(100) surface of AgCl, reaction Ag* + Cl* + C2H6(g) → Ag vacancy + Ag(C2H5)(g) + HCl(g) at a top Ag atom (originally bonded to 4 Cl), simulation cell with a 1.81 nm² cross-section parallel to the surface by ωB97M-V//r2SCAN+rVV10 (remark: r2SCAN+rVV10 missed its lab check on which materials etch; the whole slab distorted, so it may not be the real surface) -> overall reaction energy per atom removed 4.88 eV
amorphous SiO2 surface at a coverage of 4.1 OH per nm², F atom (in a molecule with no bond to the surface; bonded to Cl; accepting an H bond from O; one of 2 alike) of intact adsorbed ClF3, adsorbed at an areal density of 0.69/nm² by HSE06 ΔSCF on r2SCAN+rVV10 geometries (remark: not checked against measurements; one small patch, and a learned potential made the glass; the surface is metastable, as it has a lower form) -> ΔE_B(F 1s) relative to gas-phase ClF3, F bonded to Cl at 1.71 Å -1.36 eV
splitting of adsorbed H2 into 2 adsorbed hydrogen atoms on the molybdenum (110) surface carrying 3.6 PF3 species per square nanometer, 1.12 nm² of surface per periodic cell by harmonic transition-state theory on r2SCAN+rVV10//rev-vdW-DF2 (remark: the same calculation in rev-vdW-DF2 missed its lab check on clean surfaces' barriers; it may split as it lands) -> decadic logarithm of the forward rate coefficient in s⁻¹ at 200 °C 13.0, decadic logarithm of the forward rate coefficient in s⁻¹ at 300 °C 13.1, decadic logarithm of the forward rate coefficient in s⁻¹ at 400 °C 13.1
CHF3 adsorbed on bare wurtzite-phase ZnO(10-10), coverage 0.75 × 10¹⁴ cm⁻², molecular state by r2SCAN+rVV10 -> deformation energy of the substrate 0.05 eV, adsorbate deformation energy 0.03 eV, interaction energy of the strained adsorbate and surface in the distortion/interaction analysis -0.70 eV, nonlocal correlation contribution to the adsorption energy (dispersion) -0.20 eV, change in zero-point energy upon adsorption 0.02 eV, highest adsorbate harmonic frequency 3132 cm⁻¹
gas-phase addition of HBr to WOF4 to form W(OH)BrF4 by PBE0-D3(BJ)//ωB97X-D3(BJ) (remark: not checked against measurements) -> 298 K reaction enthalpy -4.2 kJ mol⁻¹
gas-phase reaction Cr(CO)5(NH3) → Cr(CO)5 + NH3 by a collision-limit estimate on CCSD(T)//PBE0-D3(BJ) (remark: not checked against measurements; the program warned about an electronic state) -> log10 of an upper bound on the high-pressure rate constant in s⁻¹ at 200 °C 3.4, log10 of an upper bound on the high-pressure rate constant in s⁻¹ at 300 °C 5.8, log10 of an upper bound on the high-pressure rate constant in s⁻¹ at 400 °C 7.5
monoclinic HfO2 (space group P21/c), Si on Hf's site next to interstitial Cu, charge 0, spin 1/2, about C1 symmetry, nucleus: O with 1 Cu at 2.08 Å and 3 Hf at 2.11 to 2.17 Å, 2.08 Å from the atom with the most spin by PBEsol on HSE06 geometries -> a_iso(¹⁷O) -48.5 MHz, anisotropic ¹⁷O hyperfine coupling constant b (A∥ = a + 2b) -7.65 MHz, integrated spin magnetization in the atom's Voronoi volume 0.056 electrons
Mo3Al (space group Pm-3n, #223), vacancy-mediated cadmium diffusion, occupying the Mo lattice site, associated with a missing Mo atom by PBEsol on r2SCAN geometries (remark: the same calculation in r2SCAN missed its lab check; an upper bound) -> activation energy of diffusion at a fixed vacancy concentration 2.40 eV
single F-for-O substitution in an amorphous oxide with cation composition In:Ga:Zn = 2:1:1, O site, d(O–Zn) = 1.99, 2.02 Å and d(O–In) = 2.15, 2.17 Å in the pristine structure by HSE06 (remark: a learned potential made the glass; not checked against measurements; one site in one model) -> Fermi level, counted upwards from the conduction band minimum, at which the ion takes two electrons and parts into a neutral O vacancy and a distant ion (charge +1) 0.73 eV
near-interface C_O after H addition in a stack of amorphous Al2O3 on (001)-oriented bixbyite In2O3, 0.4 Å into the a-Al2O3 from interface 1 by r2SCAN (remark: one site in one model; includes a wider rearrangement of the stack; the defect moves or rebonds away from this site; not checked against measurements) -> energy released on binding a free H atom, with the defect in charge state +4 both before and after 1.85 eV
gas-phase insertion MoHCp(CO)3 + SiF2 → Mo(SiHF2)Cp(CO)3 by ωB97X-D3(BJ) -> net atomic charge of Mo in the product from Hirshfeld population analysis 0.28 e, net atomic charge of Si in the product from Hirshfeld population analysis 0.31 e
step from cyclo[CCH2CH2CHCCHCH2CH]* and O* (initial state) to cyclo[CCHCH2CHCCHCH2CH]* and OH* (final state) on the Pt(111) facet by harmonic transition-state theory on r2SCAN+rVV10//rev-vdW-DF2 (remark: the same calculation in rev-vdW-DF2 missed its lab check on barriers) -> log10(k_f/s⁻¹) at 200 °C, per site at unit coverages -1.8, log10(k_f/s⁻¹) at 300 °C, per site at unit coverages 0.9, log10(k_f/s⁻¹) at 400 °C, per site at unit coverages 2.7, log10 k_b (s⁻¹ per site, unit coverages) at 300 °C 0.3
gaseous WF6, name: tungsten hexafluoride by G0W0@ωB97X-D3(BJ)//ωB97X-D3(BJ) (remark: not checked against measurements) -> binding energy of the occupied level numbered 1 from the HOMO, degenerate sets counted once 15.6 eV, binding energy of the occupied level numbered 2 from the HOMO, degenerate sets counted once 16.3 eV, binding energy of the occupied level numbered 3 from the HOMO, degenerate sets counted once 17.1 eV, binding energy of the occupied level numbered 4 from the HOMO, degenerate sets counted once 18.7 eV, binding energy of the occupied level numbered 5 from the HOMO, degenerate sets counted once 18.8 eV, binding energy of the occupied level numbered 6 from the HOMO, degenerate sets counted once 19.6 eV
reaction Ru(CH3)Cp(CO)2* + O* → Ru(cyclo[CCHCHCHCH])(CH3)(CO)2* + OH* on Ru(0001) by harmonic transition-state theory on RPBE//rev-vdW-DF2 (remark: a ligand is bound by another atom than usual; an adsorbate's ring lies on the surface, and has nearly left its metal) -> log10 k_b (s⁻¹ per site, unit coverages) at 300 °C -3.5
wurtzite AlN, calcium–germanium defect pair (CaAl–GeAl), charge +1, spin 1/2, about C1 symmetry, nucleus: Al with 4 N at 1.86 to 1.94 Å, 1.94 Å from the atom with the most spin by PBEsol on HSE06 geometries (remark: the isotropic part lacks core polarization) -> isotropic ²⁷Al HFCC -15.5 MHz, ²⁷Al dipolar hyperfine coupling b (A_∥ = a_iso + 2b) 0.67 MHz
adsorbed SiCl4 → adsorbed SiCl3 + adsorbed Cl on Co/Si-terminated CoSi(100) bearing 0.6 iPr-dad ligands per nm², 1.56 nm² cell, iPr-dad: 1,4-diisopropyl-1,4-diazabutadiene by optB88-vdW//rev-vdW-DF2 (remark: the same calculation in rev-vdW-DF2 missed its lab check on clean surfaces' barriers; any barrier to entering the layer is left out; DFT didn't follow the whole path) -> transition-state energy relative to the gas-phase reactant -0.51 eV
β-Ga2O3 (space group C2/m, #12), iron–silicon defect pair (FeGa–SiGa), charge +1, spin 5/2, on the Ga site with 4 O at a mean 1.84 Å and the Ga site with 6 O at a mean 2.00 Å, about Cs symmetry, nucleus: Ga with 4 O at 1.83 to 1.86 Å, 3.28 Å from the atom with the most spin, mean of 2 alike by HSE06 (remark: the isotropic part lacks core polarization) -> isotropic hf interaction constant a of ⁶⁹Ga 4.52 MHz, Ga-69 dipolar hyperfine constant A_dip (A∥ = A_iso + 2A_dip) 0.74 MHz
Cu(111) (clean surface), N atom (in C2H6N; bonded to 2 C, and to 2 Cu of the surface) of the adsorbed product of the step Ta(NMe2)5 → Ta(NMe2)4* + NMe2*, adsorbed at an areal density of 1.14/nm² by RPBE ΔSCF on r2SCAN+rVV10 geometries (remark: its lab check passed, but had no case like this; the product may have lower forms; the hole is probably overscreened in this small cell) -> N 1s core-level binding energy (CLBE, Fermi-level reference, aligned to one measured peak) 397.90 eV
AlCl2–Cl bond-breaking step AlCl3* → AlCl2* + Cl* on Al-terminated RuAl(100) with 1.9 PF3 nm⁻² preadsorbed, 1.07 nm² of surface per periodic cell by rev-vdW-DF2 (remark: this method missed its lab check on clean surfaces' barriers; the clean surface's value is doubtful) -> transition-state energy relative to that on the clean surface, both referenced to the gas phase 0.00 eV
GaN(10-10) with each surface Ga terminated by one F and each surface N by one H, etch step *Ga + *NH + HF(g) + H2O(g) → *Ga-F + *NH-H + H2O(g) (HF splitting its H-F bond over Ga and NH, with H2O as the proton's relay), computational cell spanning 0.99 nm² in the surface plane by r2SCAN+rVV10 -> calculated pre-reaction bandgap of the thin slab with surface states 2.89 eV
ZnSnO3 in non-crystalline form, reaction Zn-O + H2O → Zn-OH + H-O of one molecule with one Zn-O bond, for cleavage of one typical Zn–O bond of length 2.06 Å, Zn center bound to 5 O, departing O bound to 2 Sn and 2 Zn, angles at O of 104°, 109° and 110° to the bond by r2SCAN+rVV10 (remark: barely checked against measurements; a learned potential made the glass; other bonds change too; probably about 0.2 eV too low, to judge by coupled cluster on molecules; the search is unsure in glasses with a metal; the highest of 2 saddles; the H passes by way of another atom; a higher saddle may lie on the way) -> ΔE‡ relative to the molecule's lowest minimum beside the bond 0.34 eV
near-interface Ga vacancy, SiO2 on the polar faces of GaN, interface 1: Ga-polar GaN(0001) against SiO2, site 6.0 Å into GaN with 4 N neighbours by HISS (remark: one site in one model; a metastable level in HSE06; the defect moves or rebonds away from this site; the same calculation in HSE06 missed its lab check) -> +2/+1 CTL relative to the GaN VBM 1.43 eV, +1/0 CTL relative to the GaN VBM 0.95 eV
(Dy, H) co-doped anatase TiO2 (1 Dy_Ti + 1 H_i in 16 f.u.), unstressed, most stable arrangement identified, Pm space group by r2SCAN+rVV10 (remark: not checked against measurements; 4f levels left out) -> oxygen character of the valence-band-edge states 0.96, titanium character of the conduction-band-edge states 0.97
calcium and zirconium co-doped AlN, hexagonal BN-like polymorph with planarity enforced, 16.7% and 16.7% of cation sites respectively, in-plane cell vectors of the wurtzite phase's (0001) plane scaled by +2% biaxial strain, one special quasi-random Al32Ca8Zr8N48 cell by LDA (remark: not checked against measurements) -> relative energy with respect to the wurtzite film 153.5 meV per formula unit